Task: estimate the r²SCAN ΔSCF result for a Hf atom (bonded to 5 O at 1.94 to 2.17 Å; 2.9 Å into the monoclinic HfO2(001) from the electrode's outer plane) in a stack of m-HfO2(001) between two TaN(001) contacts (remark: atoms' shifts narrowly missed their lab check; one small model of the interface; the stack has a lower, rebuilt form; a final state screened by an electron from the metal, up to 1 eV under the poorly screened one; the oxide's binding energies are probably too high).
Answer: offset of the solid's Fermi-referenced Hf 4f binding energy from the vacuum-referenced Hf 4f ionization energy of gaseous HfF4 -8.76 eV

Q: What does r²SCAN ΔSCF on r²SCAN+rVV10 geometries give for a Si atom (in H6NSi3; bonded to 2 H and N, and to 2 Mo of the surface; one of 3 alike) of reacted trisilylamine (split into H7NSi3 (on Mo) and 2 × H (on Mo)) on bare Mo(110) (coverage 0.89 per nm²) (remark: its lab check passed, but had no case like this; other products may be lower)?
A: The E_B(Si 2p3/2) (E_F = 0, calibrated to one experimental line) is 100.07 eV.

Q: What does transition-state theory on optB88-vdW//r²SCAN+rVV10 give for tetrakis(dimethylamido)molybdenum adsorbed on a-TiO2 (4.1 OH/nm²) (1.46 nm² supercell) (remark: not checked against measurements; an electron probably moves on adsorption; one patch of a glass that a learned potential made)?
A: The Arrhenius activation energy for molecular desorption (250 °C) is 2.20 eV, the log10(k_des/s⁻¹) for molecular desorption at 150 °C is -4.4, the log10(k_des/s⁻¹) for molecular desorption at 250 °C is 0.7, the log10(k_des/s⁻¹) for molecular desorption at 350 °C is 4.0 and the log10(k_des/s⁻¹) for molecular desorption at 450 °C is 6.5.

Task: estimate the scalar-relativistic r²SCAN result for a two-atom system of uncharged Ir and Hg in free space (lowest electronic state found, relative to the separated-atom limit) (remark: not checked against measurements).
Answer: two-body interaction energy at 0.45 Å separation 8066.1 eV, two-body interaction energy at 0.5 Å separation 5593.6 eV, two-body interaction energy at 0.6 Å separation 2892.9 eV, two-body interaction energy at 0.7 Å separation 1613.4 eV, two-body interaction energy at 0.8 Å separation 938.9 eV and two-body interaction energy at 0.9 Å separation 564.4 eV

Task: estimate the LDA on r²SCAN+rVV10 geometries result for a free-standing (111) film of 5 cation layers cut from monoclinic (P21/c) HfO2 (with 5 H2O taken up on each face per 49 Å² cell) (remark: the same calculation in r2SCAN+rVV10 missed its lab check).
Answer: surface energy (mean of both faces, relative to the crystal and free H2O at 0 K) -1.0 J/m^2 and mean H2O uptake energy per molecule, relative to the adsorbate-free film (negative if downhill) -1.584 eV

Q: What does detailed balance with unit sticking on rev-vdW-DF2 give for Al(N(CH3)2)3 adsorbed on Al-terminated θ-CuAl2(001) (remark: this method missed its lab check on binding energies)?
A: The log10(k_des/s⁻¹) at 200 °C is -8.6, the log10(k_des/s⁻¹) at 300 °C is -3.8 and the log10(k_des/s⁻¹) at 400 °C is -0.4.

Q: What does r²SCAN give for Ca5Pd2 [No. 15] (r2SCAN-optimized geometry with lattice parameters b < c < a)?
A: The product of bulk resistivity and electron mean free path ρ_0λ (constant λ, conductivity averaged over directions) is 26.6 ×10⁻¹⁶ Ω m².

Q: What does HISS give for an O vacancy near the interface of HfO2/SiO2 on Si(001) (2.1 Å into the amorphous SiO2 from interface 2, the first interface of SiO2 with HfO2, at a site bonded to 2 Si) (remark: one site in one model; one charge is only metastable; includes a wider rearrangement of the stack; not converged with the cell's size; the same calculation in HSE06 missed its lab check)?
A: The ε(+1/0) − E_VBM, Si is -0.39 eV.

Q: What does HSE give for polar orthorhombic (Pca21) ZrO2 with Te on 6.25% of the cation sites (stress-free, one quasi-random Zr30Te2O64 cell, single domain, axis 1 the long one and 3 along the polarization as counted from fluorite) (remark: not checked against measurements)?
A: The piezoelectric constant e33 is -0.99 C m⁻², the piezoelectric constant e31 is -1.91 C m⁻², the piezoelectric constant e32 is -1.45 C m⁻², the piezoelectric constant e15 is -0.33 C m⁻² and the piezoelectric constant e24 is 0.63 C m⁻².

Task: estimate the PBEsol ΔSCF on r²SCAN+rVV10 geometries result for a surface Rh atom (bonded to 9 Rh, and to N of the adsorbate; 0.1 Å above the adsorbate-free surface's top heavy atom) beside intact adsorbed MeNH2 on bare Rh(111) (coverage 1.01 per nm²) (remark: its lab check passed, but had no case like this).
Answer: E_B(Rh 3d5/2) (E_F = 0, calibrated to one experimental line) 307.16 eV and ΔE_B(Rh 3d5/2) relative to the substrate line -0.06 eV

Q: What does LDA give for Pca2₁ ZrO2 with 6.25% La on cation sites, compensated by vacancies on 1.56% of O sites (one Zr30La2O63 quasi-random supercell as a single-domain (001) film, equibiaxial strain of +1%, Voigt axes set with 1 on the long axis and 3 on the polarization vector counted from the fluorite structure) (remark: not checked against measurements)?
A: The d33,f (clamped film, out-of-plane) is -6.16 pm/V.

Task: estimate the r²SCAN-D4//ωB97X-D3(BJ) result for the gas-phase ion-pair formation e⁻ + SiF3(OPh) → SiF2(OPh)⁺ + F⁻ + e⁻ (remark: not checked against measurements).
Answer: 0 K thermochemical threshold energy 11.53 eV

Task: estimate the HSE06 on r²SCAN geometries result for copper interstitial in amorphous MgAl2O4 (q = +2, midgap Fermi level, mean over the most stable site in each supercell) (remark: not checked against measurements; a learned potential made the glass).
Answer: solution energy relative to an isolated Cu atom -1.09 eV

Q: What does LAK with a full core hole on r²SCAN geometries give for an O atom (neighbours In at 2.03 Å (which has 5 O), In at 2.19 Å (6 O), In at 2.21 Å (6 O), In at 2.22 Å (5 O); 2.58 Å from the defect) at an O vacancy (charge +2; the missing O was bonded to 4 In; nearest metals In at 1.9 Å, In at 2.3 Å, In at 2.6 Å, In at 2.8 Å and In at 3.0 Å) in a-In2O3 (broadened by 1 eV, energy scale aligned to the experimental peak of ZnO) (remark: such values missed their lab check; a learned potential made the glass)?
A: The oxygen K-edge XAS onset (0.25 Mb cross-section threshold) is 532.00 eV, the O K-edge XAS centroid (528–548 eV) is 537.88 eV, the photon energy of the 1st of 2 absorption maxima at the oxygen K edge is 534.4 eV and the energy of the 2nd of 2 maxima in the oxygen K-edge X-ray absorption spectrum is 535.9 eV.

Q: What does RPBE on rescaled r²SCAN geometries give for an isolated 1.86 nm thick (111) slab of Cu [No. 225] (9-monolayer film, J ∥ [10-1], 300 K) (remark: not checked against measurements)?
A: The ballistic electrical conductance per unit width with a rigid -0.2 eV shift of the Fermi level is 27.2 G₀/nm, the ballistic electrical conductance per unit width with a rigid -0.1 eV shift of the Fermi level is 27.6 G₀/nm, the ballistic electrical conductance per unit width with a rigid +0.1 eV shift of the Fermi level is 28.0 G₀/nm and the ballistic electrical conductance per unit width with a rigid +0.2 eV shift of the Fermi level is 28.2 G₀/nm.

Q: What does ωB97M-V//r²SCAN+rVV10 with a CCSD(T) cluster correction give for the reaction O-SiMe2(NMe2)* → O-SiHMe2* + MeN=CH2 (β-hydride elimination; following O-H* + SiMe2(NMe2)2 → O-SiMe2(NMe2)* + HNMe2; the grafted Si is bonded to one O of the surface) on α-cristobalite SiO2(101) with 4.9 single Si-OH groups per nm² (1.63 nm² surface cell) (remark: not checked against measurements)?
A: The activation barrier is 3.75 eV and the reverse barrier height with respect to the products in their adsorbed state is 1.73 eV.